r2SCAN + spin-orbit coupling run on Ca7H12I2 (P-6) finished: valence-band spin splitting = 18 meV, valence-band spin-splitting strength αv = 0.13 eV Å, conduction-band spin splitting Δc = 3 meV